DFT results

Task: estimate the PBEsol result for Al4PAs2Sb (space group I-42m).
Answer: hole effective mass (harmonic mean over directions) 0.269 m_0, GH 37.60 GPa, isotropic Young's modulus in the Voigt–Reuss–Hill (VRH) scheme 95.69 GPa, elastic constant C11 104.5 GPa and elastic constant C12 52.76 GPa